Compound  Space group  System  Method  Interatomic distance for the most elongated Ru–Ru neighbor pair under 0% tensile strain [Å]  Interatomic distance for the most elongated Ru–Ru neighbor pair under 1% tensile strain [Å]  Interatomic distance for the most elongated Ru–Ru neighbor pair under 2.5% tensile strain [Å]  Interatomic distance for the most elongated Ru–Ru neighbor pair under 5% tensile strain [Å]  Interatomic distance for the most elongated Ru–Ru neighbor pair under 7.5% tensile strain [Å]  Interatomic distance for the most elongated Ru–Ru neighbor pair under 10% tensile strain [Å]
Ru  P6₃/mmc, No. 194  ordered alloy with W on 1 of 16 Ru sites, electrically neutral P6̄m2 cell of Ru₁₅W, tensile test along [0001], fully relaxed apart from the imposed strain  r2SCAN meta-GGA  2.638  2.654  2.678  2.720  2.760  2.799